According to B3LYP-D4/C-PCM with 12 explicit outer waters, [WOF₄(OH)]2− in water (octahedral, doublet) has a mean distance from tungsten to the coordinated fluorine atoms of 2.025 angstrom, a mean W=O distance of 1.730 angstrom, a d_avg(W–OH) of 1.998 angstrom, a count of donated hydrogen bonds to outer-sphere water of 1 and a number of hydrogen bonds accepted from outer-sphere water molecules of 9.